First-principles data

- AlSiP (R3m), biaxial ε∥ = +0.75%, (11-20) plane: DFT (PBEsol) ΔE vs. the undeformed cell 1.296 meV per atom, average in-plane stress (tensile positive) 1.363 GPa
- zinc-blende InSb (F-43m), +1.2% uniaxial strain along [001]: BEEF-vdW ΔE vs. the undeformed cell 0.538 meV per atom, uniaxial tensile stress (negative in compression) 0.386 GPa
- zinc-blende CdS, under biaxial strain of +1% in the (110) plane, other dimensions fixed: Stillinger-Weber (force field) ΔE vs. the undeformed cell 2.314 meV per atom, average in-plane stress (tensile positive) 1.466 GPa
- ordered SrScIn0.75Ga0.25 (I4mm), uniaxial ε_[110] = +2%, ε⊥ = 0: HISS ΔE vs. the undeformed cell 3.321 meV per atom, uniaxial tensile stress (negative in compression) 1.657 GPa
- Nb2Co (I4/mcm), biaxial ε∥ = -1.5%, (110) plane: PET-OMAD-S (machine-learned potential) ΔE vs. the undeformed cell 2.928 meV per atom, average in-plane stress (tensile positive) -2.072 GPa
- ScGaAlN3 (P3m1), biaxial ε∥ = -1.5%, (0001) plane: TM ΔE vs. the undeformed cell 8.731 meV per atom, average in-plane stress (tensile positive) -9.408 GPa
- Fr2AsCl5 (I4mm), under biaxial strain of +1.5% in the (001) plane, other dimensions fixed: PET-MAD-S 1.6 (machine-learned potential) ΔE vs. the undeformed cell 2.684 meV per atom, average in-plane stress (tensile positive) 0.673 GPa
- ordered In0.25Al0.75N (Amm2), biaxial ε∥ = +1.5%, (001) plane: DFT (PBEsol) ΔE vs. the undeformed cell 3.493 meV per atom, average in-plane stress (tensile positive) 3.219 GPa
- Pb3Zn2Se5 (R3m), biaxial ε∥ = +1%, (0001) plane: r2SCAN+rVV10 ΔE vs. the undeformed cell 1.318 meV per atom, average in-plane stress (tensile positive) 0.770 GPa
- Pb3Sn3S4Se2 (P3m1), under uniaxial strain of -1% in the [0001] direction: r2SCAN meta-GGA ΔE vs. the undeformed cell 0.304 meV per atom, uniaxial tensile stress (negative in compression) -0.186 GPa
- SrLaO4 (Cm), biaxial ε∥ = +0.75%, (100) plane: r2SCAN meta-GGA ΔE vs. the undeformed cell 0.498 meV per atom, average in-plane stress (tensile positive) 0.636 GPa
- NaAlSe2 (C2/c), biaxial ε∥ = +0.8%, (001) plane: r2SCAN meta-GGA ΔE vs. the undeformed cell 0.270 meV per atom, average in-plane stress (tensile positive) 0.217 GPa
- Al2O3 (Cmc21), under biaxial strain of +3% in the (001) plane, other dimensions fixed: PET-OMat-S (machine-learned potential) ΔE vs. the undeformed cell 21.14 meV per atom, average in-plane stress (tensile positive) 7.949 GPa
- Na2PbCdCl6 (R3), under uniaxial strain of +0.5% in the [1-100] direction: SevenNet-l3i5 (machine-learned potential) ΔE vs. the undeformed cell 0.045 meV per atom, uniaxial tensile stress (negative in compression) 0.102 GPa
- zinc-blende BP (F-43m), +4.5% shear strain between [001] and [110]: GFN1-xTB (tight binding) ΔE vs. the undeformed cell 12.01 meV per atom, shear stress component 7.142 GPa
- ZrPtSn (F-43m), +3% uniaxial strain along [001]: WC ΔE vs. the undeformed cell 8.388 meV per atom, uniaxial tensile stress (negative in compression) 4.308 GPa
- ordered Sr2AsCl0.5Br0.5 (P2/m), biaxial ε∥ = +2%, (100) plane: DFT (PBEsol) ΔE vs. the undeformed cell 4.883 meV per atom, average in-plane stress (tensile positive) 1.233 GPa
- Sn2Ge5Si (P3m1), -1.5% uniaxial strain along [0001]: GFN1-xTB (tight binding) ΔE vs. the undeformed cell 1.859 meV per atom, uniaxial tensile stress (negative in compression) -1.555 GPa
- SnSiGe2 (Pm), +2% uniaxial strain along [010]: PET-OMAD-S (machine-learned potential) ΔE vs. the undeformed cell 2.506 meV per atom, uniaxial tensile stress (negative in compression) 1.570 GPa
- ordered Si0.5Sn0.5 (P-6m2), biaxial ε∥ = +1.6%, (0001) plane: DFT (PBEsol) ΔE vs. the undeformed cell 5.690 meV per atom, average in-plane stress (tensile positive) 2.076 GPa
- 15R-SiC, under uniaxial strain of +0.8% in the [11-20] direction: non-SCC DFTB (tight binding) ΔE vs. the undeformed cell 0.909 meV per atom, uniaxial tensile stress (negative in compression) 3.412 GPa
- LaPtSi (I41md), -1.5% biaxial strain in the (001) plane: SCAN+rVV10 (remark: doubtful) ΔE vs. the undeformed cell 5.444 meV per atom
- ordered InP0.5As0.5 (R3m), biaxial ε∥ = +3%, (0001) plane: PBEsol+D3 ΔE vs. the undeformed cell 17.76 meV per atom, average in-plane stress (tensile positive) 3.399 GPa
- alpha-PbO2-type TiO2, under uniaxial strain of +1.2% in the [010] direction: r2SCAN meta-GGA ΔE vs. the undeformed cell 0.999 meV per atom, uniaxial tensile stress (negative in compression) 2.596 GPa
- HgZn2Te3 (P3m1), shear strain of +1.2% between the [1-100] and [11-20] directions: r2SCAN meta-GGA ΔE vs. the undeformed cell 0.305 meV per atom, shear stress component 0.265 GPa
- InGaBAlP4 (Pm), under uniaxial strain of -3.6% in the [001] direction: r2SCAN meta-GGA ΔE vs. the undeformed cell 12.42 meV per atom, uniaxial tensile stress (negative in compression) -5.601 GPa
- SeS2 (C2), under uniaxial strain of +1.5% in the [010] direction: BEEF-vdW (remark: doubtful: it relaxed to a cell whose proportions differ from the given one's by over 8%) ΔE vs. the undeformed cell 0.041 meV per atom, uniaxial tensile stress (negative in compression) 0.061 GPa
- zinc-blende ZnS, biaxial ε∥ = +0.8%, (110) plane: Stillinger-Weber (force field) ΔE vs. the undeformed cell 0.756 meV per atom, average in-plane stress (tensile positive) 0.775 GPa
- GeC (P-6m2), under biaxial strain of -3% in the (0001) plane, other dimensions fixed: r2SCAN meta-GGA ΔE vs. the undeformed cell 37.18 meV per atom, average in-plane stress (tensile positive) -17.22 GPa
- Ga3Al3P2Sb4 (P3m1), -0.75% uniaxial strain along [11-20]: PET-OMat-S (machine-learned potential) ΔE vs. the undeformed cell 0.427 meV per atom, uniaxial tensile stress (negative in compression) -0.642 GPa
- ordered In0.25Ga0.75Sb0.75As0.25 (Pmm2), uniaxial ε_[100] = +1.5%, ε⊥ = 0: r2SCAN meta-GGA ΔE vs. the undeformed cell 1.951 meV per atom, uniaxial tensile stress (negative in compression) 1.389 GPa
- WSe3 (Pm-3m), biaxial ε∥ = +1.6%, (001) plane: vdW-DF-cx (remark: doubtful) ΔE vs. the undeformed cell 6.985 meV per atom